According to DFT-r2SCAN, CaAg8Bi3 (P3m1, No. 156) has a Ca 3d PDOS at EF (states/eV/Ca atom) of 0.30, an Ag 4d PDOS at EF (states/eV/Ag atom) of 0.031, a Bi 6s PDOS at EF (states/eV/Bi atom) of 0.023 and a Bi 6p PDOS at EF (states/eV/Bi atom) of 0.47.

According to DFT-r2SCAN, LiRu2Ga3 (Cmmm, No. 65) has a Ru 4d PDOS at EF (states/eV/Ru atom) of 0.59, a Ga 4s PDOS at EF (states/eV/Ga atom) of 0.017 and a Ga 4p PDOS at EF (states/eV/Ga atom) of 0.19.

At the DFT-r2SCAN level, SrCo6Ga12 (R-3m, No. 166) shows a Sr 4d PDOS at EF (states/eV/Sr atom) of 0.14, a Co 3d PDOS at EF (states/eV/Co atom) of 0.90, a Ga 4s PDOS at EF (states/eV/Ga atom) of 0.049 and a Ga 4p PDOS at EF (states/eV/Ga atom) of 0.23.

According to DFT-r2SCAN, Ca3Cu4Zn4 (Immm, No. 71) has a Ca 3d PDOS at EF (states/eV/Ca atom) of 0.48, a Cu 3d PDOS at EF (states/eV/Cu atom) of 0.067 and a Zn 3d PDOS at EF (states/eV/Zn atom) of 0.007.

At the DFT-r2SCAN level, Cu13As2 (P-1, No. 2) shows a Cu 3d PDOS at EF (states/eV/Cu atom) of 0.094, an As 4s PDOS at EF (states/eV/As atom) of 0.045 and an As 4p PDOS at EF (states/eV/As atom) of 0.44.

According to DFT-r2SCAN, Sc3ZrIn4 (Pmma, No. 51) has a Sc 3d PDOS at EF (states/eV/Sc atom) of 0.78, a Zr 4d PDOS at EF (states/eV/Zr atom) of 0.81, an In 5s PDOS at EF (states/eV/In atom) of 0.019 and an In 5p PDOS at EF (states/eV/In atom) of 0.18.

At the DFT-r2SCAN level, BaCaMg2In4 (R-3m, No. 166) shows a Ba 5d PDOS at EF (states/eV/Ba atom) of 0.44, a Ca 3d PDOS at EF (states/eV/Ca atom) of 0.27, an In 5s PDOS at EF (states/eV/In atom) of 0.047 and an In 5p PDOS at EF (states/eV/In atom) of 0.28.

At the r2SCAN+rVV10 level, Co2PtNb4Se12 (C2/m, No. 12) shows a Co 3d PDOS at EF (states/eV/Co atom) of 0.072, a Pt 5d PDOS at EF (states/eV/Pt atom) of 0.37, a Nb 4d PDOS at EF (states/eV/Nb atom) of 0.28 and a Se 4p PDOS at EF (states/eV/Se atom) of 0.091.

At the DFT-r2SCAN level, Hf2CoRh (Fm-3m) shows a Hf 5d PDOS at EF (states/eV/Hf atom) of 0.55, a Co 3d PDOS at EF (states/eV/Co atom) of 0.21 and a Rh 4d PDOS at EF (states/eV/Rh atom) of 0.36.

At the DFT-r2SCAN level, ThCu5Sn (Pnma, No. 62) shows a Th 6d PDOS at EF (states/eV/Th atom) of 0.63, a Th 5f PDOS at EF (states/eV/Th atom) of 0.15, a Cu 3d PDOS at EF (states/eV/Cu atom) of 0.072, a Sn 5s PDOS at EF (states/eV/Sn atom) of 0.027 and a Sn 5p PDOS at EF (states/eV/Sn atom) of 0.26.

At the DFT-r2SCAN level, Y3Au2In3 (P-62m, No. 189) shows an Y 4d PDOS at EF (states/eV/Y atom) of 0.60, an Au 5d PDOS at EF (states/eV/Au atom) of 0.059, an In 5s PDOS at EF (states/eV/In atom) of 0.039 and an In 5p PDOS at EF (states/eV/In atom) of 0.34.

At the r2SCAN+rVV10 level, anti-Th3P4-type Pr4As3 shows a Pr 5d PDOS at EF (states/eV/Pr atom) of 1.43, an As 4s PDOS at EF (states/eV/As atom) of 0.010 and an As 4p PDOS at EF (states/eV/As atom) of 0.19.

At the DFT-r2SCAN level, half-Heusler TiIrSn shows a Ti 3d PDOS at EF (states/eV/Ti atom) of 1.11, an Ir 5d PDOS at EF (states/eV/Ir atom) of 0.49, a Sn 5s PDOS at EF (states/eV/Sn atom) of 0.023 and a Sn 5p PDOS at EF (states/eV/Sn atom) of 0.79.

According to DFT-r2SCAN, ZrTi7Ni5 (Imm2, No. 44) has a Zr 4d PDOS at EF (states/eV/Zr atom) of 1.25, a Ti 3d PDOS at EF (states/eV/Ti atom) of 1.30 and a Ni 3d PDOS at EF (states/eV/Ni atom) of 0.52.

At the DFT-r2SCAN level, BaRh2Ga3 (Cmcm, No. 63) shows a Ba 5d PDOS at EF (states/eV/Ba atom) of 0.44, a Rh 4d PDOS at EF (states/eV/Rh atom) of 0.42, a Ga 4s PDOS at EF (states/eV/Ga atom) of 0.029 and a Ga 4p PDOS at EF (states/eV/Ga atom) of 0.28.

At the r2SCAN+rVV10 level, NbS2 (P-6m2) shows a Nb 4d PDOS at EF (states/eV/Nb atom) of 1.11 and a S 3p PDOS at EF (states/eV/S atom) of 0.13.